{"formula": "MnNi6Cu", "sg": "P4/mmm", "xc": "DFT-PBEsol", "energy of formation [eV/atom]": -0.02}